DFT results

trigonal tantalum hemicarbide in #164, Ni dopant on a Ta site, rich limits set by the pure elements or spontaneous vacancies, ignoring other compounds by optB86b-vdW on r2SCAN geometries (remark: not checked against measurements) -> solution energy (Ta-rich, Ni from bulk Ni) 2.73 eV, solution energy (C-rich, Ni from bulk Ni) 1.73 eV
bond-switching model of amorphous SiO2 at normal density, one NH3 molecule, at one cell's lowest site, centred 2.28 Å from the nearest atom of the undisturbed glass, closest contact N to Si 2.03 Å by rev-vdW-DF2 on r2SCAN+rVV10 geometries (remark: not checked against measurements; the glass is a bond-switching model) -> solution energy (from the free gas, negative if bound) -0.77 eV
an extra Na atom in amorphous MgSiO3, charge +1, Fermi level at mid-gap, mean over cells' lowest sites by PBEsol on r2SCAN geometries (remark: not checked against measurements; a learned potential made the glass; the glass settled further in some cells) -> solution energy (against bulk Na) -2.21 eV, solution energy (against a free Na atom) -3.37 eV
beryllium interstitial in amorphous SiO2, charge +2, Fermi level at mid-gap, mean over cells' lowest sites by r²SCAN (remark: not checked against measurements; a learned potential made the glass) -> solution energy (against bulk Be) 1.10 eV, solution energy (against a free Be atom) -2.69 eV
an extra Cu atom in hydrogenated amorphous silicon carbonitride (SiCN:H) with 21% H, charge -1, Fermi level at mid-gap, mean over cells' lowest sites by r²SCAN (remark: not checked against measurements; the glass is a bond-switching model; the guest binds to a flaw of the glass in some cells; the glass settled further in some cells) -> solution energy (against bulk Cu) 0.84 eV, solution energy (against a free Cu atom) -3.06 eV
H-containing amorphous SiBCN (8 at.% H, simulated as Si28B24N54C8H10), one Ar atom, at one cell's lowest site, centred 2.98 Å from the nearest atom of the undisturbed glass, closest contact Ar to H 2.99 Å by r2SCAN+rVV10 (remark: not checked against measurements; the glass is a bond-switching model) -> solution energy (from the free gas, negative if bound) -0.31 eV, zero-point correction to the solution energy 0.01 eV
a-TiO2, one He atom, at one cell's lowest site, centred 2.41 Å from the nearest atom of the undisturbed glass, closest contact He to O 2.46 Å by r2SCAN+rVV10 (remark: not checked against measurements; a learned potential made the glass) -> solution energy (from the free gas, negative if bound) 0.12 eV, zero-point correction to the solution energy 0.05 eV
a-Si2N2O, one triplet O2 molecule, at one cell's lowest site, centred 2.62 Å from the nearest atom of the undisturbed glass, closest contact O to O 2.67 Å by r2SCAN on r2SCAN+rVV10 geometries (remark: not checked against measurements; a learned potential made the glass; the search can miss sites where the gas takes an electron or reacts) -> solution energy (from the free gas, negative if bound) 0.28 eV
a-InGaZnO4, one H2 molecule, at one cell's lowest site, centred 2.06 Å from the nearest atom of the undisturbed glass, closest contact H to O 2.04 Å by PBE0-D3(BJ) on r2SCAN+rVV10 geometries (remark: not checked against measurements; a learned potential made the glass; for the intact gas, which may also react with the glass) -> solution energy (from the free gas, negative if bound) 0.16 eV
cubic titanium carbide in #225, Cu dopant on a C site, rich limits set by the pure elements or spontaneous vacancies, ignoring other compounds by RPBE on r2SCAN geometries (remark: not checked against measurements) -> solution energy (Ti-rich, Cu from bulk Cu) 2.65 eV, solution energy (C-rich, Cu from bulk Cu) 3.15 eV
low-density a-SiO2 with one extra In atom, charge 0, mean over cells' lowest sites by r²SCAN (remark: not checked against measurements; the glass is a bond-switching model) -> solution energy (against bulk In) 2.10 eV, solution energy (against a free In atom) -0.30 eV
trigonal ditantalum nitride in #162, Li at an interstitial site by r²SCAN (remark: not checked against measurements) -> solution energy (against bulk Li) 4.17 eV